A 2D form of TaHfS₃Se was studied in HISS (remark: doubtful), where its electron work function equals 5.18 eV. Ni₂PdGe₄ (space group R3̄m) was studied in rev-vdW-DF2, where its DOS within ~0.4 eV of EF equals 0.360 states/eV per atom.